When Hf5SSe8Te [Cm] is calculated with rVV10, the bulk modulus is 34 GPa. When Co4CuFePd5Pt [Pm] is calculated with EAM (force field), the bulk modulus is 188 GPa. We ran DFT-PBEsol on MgPd2Y [P4/mmm] and found that its bulk modulus is 100 GPa. When YBiO4 [C2/c] is calculated with MACE-MPA-0+D3(BJ) (machine-learned potential), the bulk modulus is 126 GPa. When HNbPo2 [R3m] is calculated with PET-MAD-S 1.6+D3(BJ) (machine-learned potential), the bulk modulus is 33 GPa. We ran PET-OMAD-S (machine-learned potential) on NbRu6V2Zn3 [Immm] and found that its bulk modulus is 230 GPa. We ran SevenNet-0 (machine-learned potential) on Ca5NbO6 [C2/m] and found that its bulk modulus is 112 GPa. When YAgTe2 [P-421m] is calculated with PET-OMat-S (machine-learned potential), the bulk modulus is 38 GPa.